crystal & symmetry & case & method & result \\
\hline
ordered Cd$_{0.2}$Hg$_{0.4}$Zn$_{0.4}$Se & R3m & - & r²SCAN & shear modulus (Hill average) 17.85 GPa; Young's modulus (Hill average) 48.29 GPa; elastic constant C11 76.31 GPa; elastic constant C12 42.00 GPa; elastic constant C13 38.85 GPa \\
CrIr3 & Pm-3m & +0.75% uniaxial strain along [111] & OFR2 & volume 13.6 Å³/atom \\
SrMgSn$_2$Se$_4$ & Cmmm & ε$_{biax}$ = +3% in the (100) plane & LDA & energy relative to the unstrained cell 14.28 meV/atom; mean in-plane stress, positive in tension 2.805 GPa \\
Mo5Ni2 & C2/m & - & GGA-PBEsol & formation energy 0.19 eV/atom \\
Zr$_5$TaSi$_4$ & P4/m & ε$_{biax}$ = +2.4% in the (001) plane & LDA & calculated band gap 0.00 eV \\
Zr$_3$Nb$_3$Ir$_2$ & Pmm2 & - & r²SCAN & elastic Debye temperature 307.4 K \\
FeOI & P2/c & - & B1WC & magnetic moment 0.00 μB/atom \\
ordered Ga$_{0.5}$Al$_{0.5}$S & P$\bar{6}$m2 & - & rev-vdW-DF2 & elastic constant C13 10.47 GPa; elastic constant C33 38.35 GPa; elastic constant C44 10.26 GPa; Poisson's ratio (Hill average) 0.242 \\
Rh$_3$Pt$_4$ & Immm & under uniaxial strain of -1.2% in the [001] direction & GGA-PBEsol & density of states within about 0.2 eV of the Fermi level 1.734 states/eV per atom; energy relative to the unstrained cell 2.165 meV/atom; uniaxial stress, positive in tension -4.243 GPa \\
TaAu5 & P4/mmm & +1.5% uniaxial strain along [100] & LDA & volume 16.6 Å³/atom \\
TaF3Cl & Pm-3m & - & LDA & density of states within about 0.2 eV of the Fermi level 0.326 states/eV per atom; shear modulus (Hill average) 51.60 GPa; Young's modulus (Hill average) 140.9 GPa; elastic constant C11 450.1 GPa; elastic constant C12 36.67 GPa; elastic constant C44 9.26 GPa \\
FeO$_2$Br & C2/m & cell parameters taken from FeO$_2$I & GGA-PBEsol & largest spin moment on one atom 3.696 μB \\